First-principles data

- HfPtSi (P21/m), neutral Pt vacancy (next to 6 Hf, 2 Pt and 4 Si), 36-atom cell: r²SCAN DOS near E_F (about ±0.4 eV) 0.290 states/eV per atom
- Po (Pm-3m): HSE12s computed band-gap energy 0.00 eV [measured: band gap 0 eV (metallic, no gap)]
- LaAuS2(010) (#12), t_film = 4.6 Å: r²SCAN computed band-gap energy 2.64 eV
- BaCuSn(010) (#12), t_film = 8.7 Å: r2SCAN+SOC DOS near E_F (about ±0.2 eV) 0.412 states/eV per atom
- Zr4AlN2 (#63): MS-PBEl DOS near E_F (about ±0.4 eV) 0.399 states/eV per atom
- Sc2AgGa(110) (#123), t_film = 4.7 Å: LDA vacuum work function 4.03 eV
- RaTe, (110)-oriented film, ≈13 Å thick, Ra → Ba substitution at the outermost Ra sites: PBEsol computed band-gap energy 1.22 eV
- CoPtZn2 (#225), Ga_Zn, sublattice concentration 1/16: r²SCAN (remark: doubtful) DOS near E_F (about ±0.4 eV) 0.473 states/eV per atom